{"compound": "(010) Br₃CsPd surface", "space_group": "C2/m", "system": "21.4 Å film", "method": "DFT (r2SCAN)", "conduction band minimum below the vacuum level [eV]": 4.86}
{"compound": "(010) O₂Y surface", "space_group": "C2/m", "system": "3.7 Å film", "method": "hybrid DFT (HSE06)", "conduction band minimum below the vacuum level [eV]": 1.43}
{"compound": "(110) As₂GaK₂Li surface", "space_group": "Cmce", "system": "9.6 Å film", "method": "optB88-vdW", "conduction band minimum below the vacuum level [eV]": 2.61}
{"compound": "(100) Mg₂O₈V₃ surface", "space_group": "C2/m", "system": "14.6 Å film", "method": "DFT (r2SCAN)", "conduction band minimum below the vacuum level [eV]": 3.01}
{"compound": "(010) As₂Ga₃In₂N₃ surface", "space_group": "Cm", "system": "5.4 Å film", "method": "r2SCAN+D3(BJ)-ATM", "conduction band minimum below the vacuum level [eV]": 4.34}
{"compound": "Cl₄GaOTa", "system": "Br dopant on a Cl site in a sheet, 1 in 16", "method": "DFT (PBEsol)", "conduction band minimum below the vacuum level [eV]": 5.03}
{"compound": "ZrTeS4", "system": "Nb substituting for Te in a sheet, 1 in 6", "method": "hybrid DFT (HSE06)", "remark": "doubtful", "conduction band minimum below the vacuum level [eV]": 4.90}
{"compound": "(100) BaFS surface", "space_group": "C2/m", "system": "11.7 Å film", "method": "hybrid DFT (HSE06)", "conduction band minimum below the vacuum level [eV]": 0.95}
{"compound": "Sc4OsCl4", "space_group": "C2/c", "system": "(001) surface, 12.1 Å film", "method": "DFT (PBEsol)", "conduction band minimum below the vacuum level [eV]": 3.35}
{"compound": "(100) BaBi₂CaZn surface", "space_group": "Cmc2₁", "system": "4.8 Å film", "method": "DFT-LDA", "conduction band minimum below the vacuum level [eV]": 1.92}
{"compound": "AlGeTe₃", "system": "neutral vacancy on the Ge sublattice in a sheet, 40-atom cell", "method": "HSEsol", "remark": "doubtful", "conduction band minimum below the vacuum level [eV]": 5.60}
{"compound": "(100) As₂Ga₅P₃ surface", "space_group": "Imm2", "system": "7.8 Å film", "method": "DFT (r2SCAN)", "conduction band minimum below the vacuum level [eV]": 3.99}
{"compound": "Cs2TeI4", "space_group": "I4/mmm", "system": "(101) surface, 19.3 Å film", "method": "WC", "conduction band minimum below the vacuum level [eV]": 3.33}
{"compound": "(100) AsCsF₄ surface", "space_group": "C2", "system": "19.0 Å film", "method": "hybrid DFT (HSE06)", "conduction band minimum below the vacuum level [eV]": 1.48}
{"compound": "(112̄0) CaCl₃Rb surface", "space_group": "R3c", "system": "11.3 Å film", "method": "BEEF-vdW", "conduction band minimum below the vacuum level [eV]": 2.71}
{"compound": "S₃Sb₄Te₃", "space_group": "P2/m", "system": "freestanding sheet, 2 layers", "method": "HSE06+D3(BJ)", "remark": "doubtful: the cells may differ in a second way, such as a distortion that only some of them made, so their differences needn't come from the stated change", "conduction band minimum below the vacuum level [eV]": 4.75}
{"compound": "(010) AlInS₂ surface", "space_group": "Ima2", "system": "9.0 Å film", "method": "DFT (r2SCAN)", "conduction band minimum below the vacuum level [eV]": 3.13}
{"compound": "PtSSe", "space_group": "Cm", "system": "freestanding sheet, 2 layers", "method": "rev-vdW-DF2", "remark": "doubtful", "conduction band minimum below the vacuum level [eV]": 4.95}
{"compound": "Hf₂S₄Se₂Sn", "space_group": "Cm", "system": "freestanding sheet, 2 layers", "method": "HSE06+D3", "remark": "doubtful", "conduction band minimum below the vacuum level [eV]": 5.20}
{"compound": "(001) BiLaO₄ surface", "space_group": "C2/c", "system": "8.3 Å film", "method": "DFT (r2SCAN)", "conduction band minimum below the vacuum level [eV]": 4.74}
{"compound": "(110) C₂Mg surface", "space_group": "P4₂/mnm", "system": "8.3 Å film", "method": "MGGAC", "conduction band minimum below the vacuum level [eV]": 3.42}
{"compound": "(110) In₂O₇Ti₂ surface", "space_group": "C2/m", "system": "10.4 Å film", "method": "DFT (r2SCAN)", "conduction band minimum below the vacuum level [eV]": 3.97}
{"compound": "Ga₂I₆Sn", "space_group": "R3", "system": "freestanding sheet, 4 layers", "method": "rVV10", "conduction band minimum below the vacuum level [eV]": 4.18}
{"compound": "(010) Bi₂SeTe₂ surface", "space_group": "P2₁/m", "system": "6.5 Å film", "method": "DFT (r2SCAN)", "remark": "doubtful: the cell's symmetry or starting geometry may have kept it from a lower structure", "conduction band minimum below the vacuum level [eV]": 4.63}
{"compound": "(100) As₃Ga₂In surface", "space_group": "C2", "system": "6.1 Å film", "method": "hybrid DFT (HSE06)", "conduction band minimum below the vacuum level [eV]": 4.34}
{"compound": "AlInS₃", "space_group": "C2/m", "system": "freestanding sheet, 2 layers", "method": "HISS+SOC", "conduction band minimum below the vacuum level [eV]": 4.96}
{"compound": "ZnSe", "space_group": "Pmmn", "system": "(010) surface, 12.3 Å film", "method": "WC", "conduction band minimum below the vacuum level [eV]": 4.04, "experiment": "ZnSe (cubic, F-43m): electron affinity 4.09 eV"}
{"compound": "IrPS₃Se", "space_group": "C2/m", "system": "freestanding sheet, 2 layers", "method": "HISS+SOC", "conduction band minimum below the vacuum level [eV]": 3.69}
{"compound": "(100) AgBaBiS₃ surface", "space_group": "P2₁/m", "system": "8.2 Å film", "method": "DFT (PBEsol)", "conduction band minimum below the vacuum level [eV]": 4.70}
{"compound": "(0001) LuO₃Y surface", "space_group": "R3̄", "system": "14.9 Å film", "method": "HISS", "conduction band minimum below the vacuum level [eV]": 0.77}
{"compound": "BeZnSe2", "space_group": "Pmc21", "system": "(010) surface, 19.8 Å film", "method": "hybrid DFT (HSE06)", "conduction band minimum below the vacuum level [eV]": 2.78}
{"compound": "(010) Cd₂Cs₂SnTe₄ surface", "space_group": "C2/m", "system": "9.3 Å film", "method": "DFT (r2SCAN)", "conduction band minimum below the vacuum level [eV]": 2.60}